First-principles data

BEEF-vdW gives Sc2GaN3 [C2/m] a computed band gap of 0.72 eV.